Calculated properties

When the reaction [C2F3O2]* + Ru(tmm)(CO)3 → [C2F3O2]Ru(tmm)(CO)2* + CO (Ru(tmm)(CO)3 = tricarbonyl(trimethylenemethane)ruthenium) at a full inhibitor layer of CF3COOH (bound by CF3COOH → C2O2F3* + ½ H2; 6.3 per nm²), less one molecule per cell, on Ru (0001), bare (1.57 nm² slab cell, gas phase at 10 Pa) is calculated with transition-state theory on r2SCAN+rVV10 (remark: not checked against measurements; a higher saddle may lie on the way; an unconfirmed saddle; the separated products may be too high; with estimated vibrations), the log10 of the site-normalized net reaction rate in s⁻¹ at 150 °C, with competing channels neglected is -29.4, the log10 of the site-normalized net reaction rate in s⁻¹ at 250 °C, with competing channels neglected is -24.0 and the log10 of the site-normalized net reaction rate in s⁻¹ at 350 °C, with competing channels neglected is -20.4.
When the ligand exchange reaction [Ga(H2O)6]³⁺ + C4H4NO2⁻ → [Ga(C4H5NO2)(OH)(H2O)4]²⁺ + H2O in water (ligand, in any protonation state: succinimidate) is calculated with ωB97M-V/SMD//B3LYP-D4 with 12 explicit outer waters (remark: this method missed its lab check; the method's mean absolute error on like measurements is 1.8 log units; a structure keeps a stray imaginary mode), the log K for binding at 25 °C is 4.6 and the standard Gibbs free energy of reaction at 25 °C is -26.5 kJ/mol.